ωB97M-V//ωB97X-D3(BJ) predicts that gaseous HfCl(NH3)⁺ (singlet, cation of: amminechlorohafnium) (remark: spin-contaminated) has a S–T gap E$_{triplet}$ − E$_{singlet}$ (without ZPVE) of 0.42 eV.
r²SCAN gives W on the Si site at the (113) twin boundary in C54 TiSi$_{2}$ (one impurity atom per 0.72 nm², a being the shortest cell edge and c the longest) (remark: not checked against measurements; the fracture surfaces are metastable) a free-surface minus interface segregation energy per solute atom (Rice-Wang, negative = embrittling), with the solute at its as-cleaved surface site of 1.03 eV, an areal change in separation energy caused by the solute, with no solute rearrangement to other sites on the fracture surface of 0.23 J/m^2 and a FS segregation energy of the solute from a substitutional site in bulk TiSi$_{2}$, solute remaining at the site exposed by cleavage (negative = bound) of -0.78 eV.
PBEsol gives rutile-type TiO$_{2}$ with 1 substitutional N on the O sublattice and 1 interstitial H per 8-formula-unit cell (Cm symmetry, lowest in energy of the configurations tested, zero-stress cell, axes as in ideal rutile (a ≤ b), single domain at constant strain and 0 K) (remark: the same calculation in r2SCAN+rVV10 missed its lab check; the cell is polar, so this may be a frozen ferroelectric's response; its symmetry isn't settled; undoped rutile TiO2 comes out much too soft) a large-signal permittivity along c over ±1 MV/cm of 331, a polarization change ΔP along c under an applied field of 1 MV/cm of 29.25 μC/cm² and an energy-storage density W at E = 1 MV/cm (E ∥ c) of 13.24 J/cm³.
r2SCAN+rVV10 gives a 2-atom Ag cluster on bare α-Al2O3(0001) (lowest form found, unreacted with the surface) (remark: this method missed its lab check; the flat form isn't level) an energy released per atom when isolated adatoms aggregate into the cluster (positive if exothermic) of 0.93 eV, a dissociation energy for loss of one atom as an isolated adatom of 1.87 eV, an energy per metal atom referenced to the bulk phase of the metal of 1.35 eV and a per-atom atomization energy of the supported cluster, to free atoms and the bare surface of 1.82 eV.
scalar-relativistic Hartree-Fock gives an isolated pair of neutral N and Pd atoms (lowest electronic state found, relative to the separate atoms) (remark: not checked against measurements) a V(r = 1 Å) of 38.10 eV, a V(r = 1.1 Å) of 22.79 eV, a V(r = 1.2 Å) of 13.58 eV, a V(r = 1.3 Å) of 8.040 eV, a V(r = 1.4 Å) of 4.760 eV and a V(r = 1.5 Å) of 2.779 eV.
r²SCAN gives an In atom (bonded to 5 O; 3.98 Å from the defect) at interstitial H (charge -1; as H on metal; nearest metals Ga at 1.6 Å, In at 2.7 Å, Zn at 2.8 Å, In at 3.1 Å and Ga at 3.5 Å) in amorphous phase of In-Ga-Zn-O with 2:2:1 cation stoichiometry (remark: not checked against measurements; a learned potential made the glass; usually not the lowest form at this charge; includes a lasting rearrangement of the glass; without the cell's charged background, about 0.2 eV higher per unit of positive charge; with the core hole its sign may differ) an initial-state ΔBE(In 1s) vs. the In mean in the defect-free film of 0.18 eV and an In 1s binding energy shift without final-state effects, relative to the same atom in the absence of the defect of 0.07 eV.
r²SCAN predicts that an O atom (bonded to 4 In; 2.92 Å from the defect) at an O vacancy holding two H (charge 0; as two H on metals; the missing O was bonded to 2 In and 1 Zn; nearest metals In at 2.0 Å, Zn at 2.1 Å, In at 2.1 Å, Zn at 3.6 Å and Zn at 3.6 Å) in amorphous InGaZnO4 of low density (5.53 g/cm³) (remark: not checked against measurements; a learned potential made the glass; with the core hole its sign may differ) has an initial-state ΔBE(O 1s) vs. the O mean in the defect-free film of -0.07 eV and an O 1s binding energy shift without final-state effects, relative to the same atom in the absence of the defect of 0.02 eV.
LAK on r2SCAN geometries predicts that an O atom (bonded to 3 In; 3.94 Å from the defect) at interstitial H (charge -1; as H on metal; nearest metals In at 1.9 Å, In at 2.0 Å, In at 2.9 Å, In at 3.1 Å and In at 3.1 Å) in amorphous In2O3 (remark: such values missed their lab check; a learned potential made the glass; usually not the lowest form at this charge) has a nuclear quadrupole coupling constant C_Q of ¹⁷O of 4.83 MHz.
HSE06-D3//r2SCAN+rVV10 gives tetramethylethylenediamine adsorbed on α-cristobalite SiO2(101) with 4.9 single silanols per nm² (adsorbed without dissociation, 0.61/nm²) (remark: the same calculation in r2SCAN+rVV10 missed its lab check) an adsorption energy (negative if bound) of -1.42 eV.
HSE06 predicts that substitutional Cl at the O site in a-InGaZnO with In:Ga:Zn = 2:3:1 (O site, pre-defect bonds 1.87/2.04 Å to Ga and 2.26/2.41 Å to In, E$_{F}$ = E$_{C}$, vs. ½Cl$_{2}$ and ½O$_{2}$) (remark: a learned potential made the glass; not checked against measurements; one site in one model; may include the glass's own relaxation) has a formation energy in charge state +1 of 2.09 eV and a formation energy in charge state -1 of 3.69 eV.
ωB97X-D3(BJ) predicts that gaseous SiH2Ph⁻ (singlet, anion of: dihydrido(phenyl)silicon) has a stockholder (Hirshfeld) charge on Si of -0.27 e, a stockholder (Hirshfeld) charge on each H atom attached solely to the central Si of -0.15 e and a Hirshfeld charge on the phenyl ligand of -0.43 e.
LAK gives Sc$_{4}$Ru$_{7}$Ge$_{6}$ (No. 229) (r2SCAN lattice parameters and atomic positions) a resistivity–mean free path product, constant-λ approximation of 24.5 ×10⁻¹⁶ Ω m².
r²SCAN gives an In atom (bonded to 5 O; to 6 O without the defect; 2.45 Å from the defect) at an O vacancy (charge +2; the missing O was bonded to 2 In and 1 Ga; nearest metals In at 2.4 Å, In at 2.5 Å, Ga at 3.0 Å, In at 3.2 Å and Ga at 3.4 Å) in In-Ga-O in the amorphous phase (In:Ga at. ratio 3:1) (remark: not checked against measurements; a learned potential made the glass; without the cell's charged background, about 0.2 eV higher per unit of positive charge; with the core hole its sign may differ) an initial-state ΔBE(In 1s) vs. the In mean in the defect-free film of 0.65 eV and an In 1s binding energy shift without final-state effects, relative to the same atom in the absence of the defect of 0.49 eV.
HISS predicts that a near-interface Ga dangling bond with three N back-bonds at Si$_{3}$N$_{4}$/GaN(1$\bar{1}$00) (0.7 Å into the GaN from interface 1, total charge 0, reaction: Ga• + H2 → Ga-H + H) (remark: one path at one site in one model; the end was held apart, and is no minimum; not checked against measurements) has a reaction energy, ΔE of 1.07 eV.
PBE0-D3(BJ) predicts that the gas-phase reaction BiH2(OtBu) → BiH2 + OtBu has a d$_{reactant}$(Bi-O), leaving ligand of 2.066 Å, a summed Wiberg-Mayer bond order to the departing ligand of 0.77, a relaxed force constant of the breaking bond of 258 N/m, a total Bader charge of the departing ligand in the reactant complex of -0.59 e and an electronic dissociation energy to unrelaxed fragments of 244 kJ/mol.
LAK on r2SCAN geometries gives Ca-doped InGaZnO$_{4}$ (R3m, 11.1% of Zn sites substituted, 1.4×10²¹ cm⁻³) (non-SOC calculation, crystal with distinct Ga and Zn layers, ordered array of charge-neutral dopants, undoped lattice constants from r2SCAN) (remark: not checked against measurements) a CB velocity ratio (doped/undoped, corrected for zone folding, at the E$_{F}$ expected for 1 e⁻ per dopant) of 0.99, a spectral weight of the unfolded conduction band at the hypothetical E$_{F}$ for n = N$_{dopant}$ of 97 %, a proportion of conduction-band wavefunction weight on Ca sites at E$_{F}$ assuming one electron per dopant of 0.3 % and a CB weight on replaced host atom (undoped, at E$_{F}$ for n = N$_{dopant}$) of 0.9 %.
ωB97M(2)//PBE0-D3(BJ) predicts that the gas-phase reaction Si(SiH3)Cl3 → SiCl3 + SiH3 has an enthalpy of bond dissociation at 298 K of 326.7 kJ/mol.
PBEsol on HSE06 geometries predicts that Au in an interstitial position (Au$_\text{i}$) in beta-silicon nitride (charge -2, spin 1/2, about Cs symmetry, nucleus: Si with 4 N at 1.68 to 1.74 Å, 5.54 Å from the atom with the most spin) (remark: this charge is never the stable one; the isotropic part lacks core polarization) has a ²⁹Si a$_{iso}$ of -23.9 MHz and a ²⁹Si anisotropic hyperfine parameter b (with A∥ = a + 2b) of -1.14 MHz.
r²SCAN predicts that Sn-Zn-O in the amorphous phase, cation composition Sn:Zn = 1:2 (remark: a learned potential made the glass; not checked against measurements) has a share of linked metal-oxygen polyhedra that share a corner of 80 %, a share of linked metal-oxygen polyhedra that share an edge of 20 % and a share of linked metal-oxygen polyhedra that share a face of 0 %.
RPBE + transition-state theory with r2SCAN vibrations gives Al$_{2}$Lu (No. 227) (Al excess of 0.2 at.%) (remark: the same calculation in r2SCAN missed its lab check on diffusion in compounds; a lower path may exist) an E$_{a}$ of the formula-unit net-transport diffusivity (not tracer) at 300 °C of 2.47 eV, a base-10 logarithm of the diffusion coefficient for net transport of the compound as whole formula units, non-tracer, in cm²/s, at 100 °C of -32.7, a base-10 logarithm of the diffusion coefficient for net transport of the compound as whole formula units, non-tracer, in cm²/s, at 300 °C of -22.7 and a base-10 logarithm of the diffusion coefficient for net transport of the compound as whole formula units, non-tracer, in cm²/s, at 400 °C of -19.3.
optB88-vdW//rev-vdW-DF2 gives the reaction CHC* → CH* + C* on Ru(0001) precovered with 3.9 O per nm² (1.02 nm² cell) (remark: the same calculation in rev-vdW-DF2 missed its lab check on clean surfaces' barriers) an activation barrier relative to the adsorbed reactant of 1.23 eV, an E$_{a}$,rev (from separately adsorbed products) of 0.96 eV and a change in transition-state energy from the clean surface, with both energies relative to the gas of 0.85 eV.
r²SCAN gives an O atom (bonded to 4 In; 3.17 Å from the defect) at an O vacancy holding one H (charge +1; as H on metal; the missing O was bonded to 4 In; nearest metals In at 1.9 Å, In at 2.3 Å, In at 2.3 Å, In at 2.4 Å and In at 3.8 Å) in amorphous In-Ga-Zn oxide (In:Ga:Zn = 5:1:6) (remark: such values missed their lab check; a learned potential made the glass; the sign means little, as η is near 1) a nuclear quadrupole coupling constant C_Q of ¹⁷O of -1.55 MHz and an electric field gradient asymmetry parameter of 0.99.
r²SCAN gives an In atom (bonded to 4 O; to 5 O without the defect; 2.57 Å from the defect) at an O vacancy (charge +2; the missing O was bonded to 4 In; nearest metals In at 2.3 Å, In at 2.3 Å, In at 2.6 Å, In at 2.6 Å and In at 3.3 Å) in amorphous phase of In-Ga-Zn-O with 4:2:3 cation stoichiometry (remark: such values missed their lab check, which had only other elements; a learned potential made the glass; the sign means little, as η is near 1) a ¹¹⁵In C_Q of 187 MHz and an electric field gradient asymmetry parameter of 0.94.
scalar-relativistic r2SCAN predicts that an isolated system of one neutral arsenic atom and one neutral indium atom (putative electronic ground state) has an energy of the highest occupied orbital at an internuclear distance of 2.2 Å of -5.11 eV and an energy of the highest occupied orbital at an internuclear distance of 2.4 Å of -4.81 eV.